First-principles data

compound  symmetry  case  functional  result
HNiS2  Cmcm  on the lattice of HFeS2  GGA-PBEsol  mean nearest-neighbour (NN) spacing 1.915 Å; mean distance between the nickel site and the 6 closest atoms 2.236 Å
delafossite AgInO2  -  on the lattice of LuAgO2  GGA-PBEsol  mean nearest-neighbour (NN) spacing 2.097 Å; mean distance between the indium site and the 6 closest atoms 2.213 Å